r2SCAN molecular dynamics gives the recoil ejection of MoF from the surface of clean Mo(110) surface after addition of 1.2 F/nm² (MoF incl. shared ligands, outward surface-normal recoil of 9.008 eV (one trajectory), 10 Mo-Mo and 2 F-Mo surface bonds, Mo 1.48 Å below the top atom, 0.84 nm² cell, 0 K) a magnetisation integrated within the MoF group's atomic spheres at t = 14.63 fs of 0.00 μB, a magnetisation integrated within the MoF group's atomic spheres at t = 29.58 fs of 1.87 μB, a magnetisation integrated within the MoF group's atomic spheres at t = 45.95 fs of 2.75 μB, a magnetisation integrated within the MoF group's atomic spheres at t = 62.73 fs of 3.34 μB, a magnetisation integrated within the MoF group's atomic spheres at t = 84.95 fs of 3.71 μB and a magnetisation integrated within the MoF group's atomic spheres at t = 111.1 fs of 3.62 μB.